## δ-Pd2Al3, (10-10) surface plane, 10.9 Å thick
v2-sregTM results
electronic density of states near the Fermi level (within about 0.2 eV): 0.385 states/eV per atom